| compound | space group | system | functional | remark | result |
|---|---|---|---|---|---|
| cubic iridium (Ir) | #225 | freestanding [100]-oriented nanowire, 0.65 nm in diameter,, 9 atoms per unit cell | PBEsol + non-self-consistent spin-orbit coupling on rescaled r2SCAN geometries | functionals differ widely on its moments; its moments gain little, and may vanish with more k-points | density of states at the Fermi level 1.65 states/(eV atom) |
| a regular Al-Sn bond near the interface of amorphous Al2O3 on SnO(001) | - | 0.7 Å into the SnO from interface 1, total charge 0, reaction: Al-Sn + H2 → Al-H + H-Sn | HSE06+D3(BJ) | one path at one site in one model; not checked against measurements | reverse barrier 0.32 eV |